DFT results

Task: estimate the r2SCAN ΔSCF result for a Ga atom (with a share of the trapped electrons; neighbours O at 1.84, 1.88 and 1.97 Å; nearest metal Zn at 2.52 Å; 1.47 Å from the defect) at an O vacancy (charge 0; the missing O was bonded to 1 Ga and 2 Zn; nearest metals Ga at 1.5 Å, Zn at 1.7 Å, Zn at 1.9 Å, Ga at 2.7 Å and Ga at 2.7 Å) in amorphous InGaZnO4 (cooled at 270 K/ps) (remark: not checked against measurements; a learned potential made the glass; includes a lasting rearrangement of the glass).
Answer: XPS chemical shift ΔE$_{b}$ of the Ga 2p level relative to its mean in the defect-free film -0.19 eV